First-principles data

HSE06+D3 run on S1 Sb2 Se1 Te1 in #8 finished: mean interlayer distance = 10.05 Å
r2SCAN+D3(BJ) run on Zr2SSeTe2 in Pm finished: mean interlayer distance = 6.433 Å
r2SCAN+D3(BJ) run on Pt1 Se3 Ta1 Te1 in #8 finished: mean interlayer distance = 6.306 Å
HSE06+D3 run on H4NI phase III, two-dimensional structure, 2-layer finished: mean interlayer distance = 4.528 Å
r2SCAN+D3(BJ) run on WVS4 in Cm finished: mean interlayer distance = 5.973 Å
HSE06+D3 run on Bi1 Sb1 Sc2 Te6 in #8 finished: mean interlayer distance = 10.37 Å
HSE06+D3 run on Cl2 Pt1 S2 in #12 finished: mean interlayer distance = 6.838 Å
r2SCAN+D3(BJ) run on Mo5 Se9 Te1 in #8 finished: mean interlayer distance = 6.579 Å
HSE06+D3 run on S1 Si1 Te1 in #14 finished: mean interlayer distance = 6.978 Å
r2SCAN+D3(BJ) run on Hf2 S8 Sn1 V1 in #10 finished: mean interlayer distance = 5.860 Å
r2SCAN+D3(BJ) run on Pt1 Se3 Te1 V1 in #6 finished: mean interlayer distance = 5.993 Å
r2SCAN+D3(BJ) run on Hf1 Pt1 Se2 Te2 in #8 finished: mean interlayer distance = 6.306 Å
r2SCAN+D3(BJ) run on Ni2 Te3 V1 in #11 finished: mean interlayer distance = 6.717 Å
HSE06+D3 run on Ga1 In2 Se2 Te1 in #8 finished: mean interlayer distance = 8.704 Å
r2SCAN+D3(BJ) run on S6 Se2 Sn3 Ta1 in #6 finished: mean interlayer distance = 5.994 Å
r2SCAN+D3(BJ) run on S8 Ta5 in #12 finished: mean interlayer distance = 12.42 Å